At the MACE-MPA-0 (machine-learned potential) level, CaEu in P-6m2 (remark: without LO-TO splitting) shows a highest phonon wavenumber at q = 0 (without LO–TO splitting) of 118 cm^-1.